Calculations on the strontium zirconium titanium oxide Sr2ZrTiO6 in No. 38 with DFT (PBEsol) yield an energy relative to the P4/mmm phase of -0.40 meV/atom.

Calculations on the barium zirconium hafnium oxide Ba2ZrHfO6 in No. 123 (started as Pmmm) with vdW-DF-cx yield an energy relative to the P4/mmm phase of 0.00 meV/atom.

Calculations on NaBiTi2O6 in C2/m with DFT (PBE) yield an energy relative to the P4/mmm phase of -40.61 meV/atom.

With MACE-MPA-0 (machine-learned potential), we obtain for the sodium bismuth sulfide NaBiS2 in No. 43 an energy relative to the P4/mmm phase of -76.21 meV/atom.

Calculations on L11 NiCu with revPBE (remark: doubtful: it includes the strain energy of another functional's geometry) yield an energy relative to the P4/mmm phase of -41.62 meV/atom.

With DFT (LDA), we obtain for Pb2ZrNbO6 in R3m (remark: doubtful: it includes the strain energy of another functional's geometry) an energy relative to the P4/mmm phase of -9.59 meV/atom.

With DFT (LDA), we obtain for the strontium indium tantalum oxide Sr2InTaO6 in No. 225 (remark: doubtful: it includes the strain energy of another functional's geometry) an energy relative to the P4/mmm phase of -55.51 meV/atom.

With DFT (PBE), we obtain for KLaSn2O6 in Fm-3m (remark: doubtful: it includes the strain energy of another functional's geometry) an energy relative to the P4/mmm phase of 95.58 meV/atom.

Calculations on the strontium lead titanium oxide Sr2PbTiO6 in No. 87 with DFT (PBE) (remark: doubtful: it includes the strain energy of another functional's geometry) yield an energy relative to the P4/mmm phase of -71.70 meV/atom.

With RPBE, we obtain for Ba2ZrTiO6 in Fm-3m (remark: doubtful: it includes the strain energy of another functional's geometry) an energy relative to the P4/mmm phase of -8.01 meV/atom.

With DFT (PBEsol), we obtain for the calcium zirconium titanium oxide Ca2ZrTiO6 in No. 99 an energy relative to the P4/mmm phase of -66.38 meV/atom.

With revPBE+D3(BJ), we obtain for rhombohedral AgBiSe2 in R-3m an energy relative to the P4/mmm phase of -110.4 meV/atom.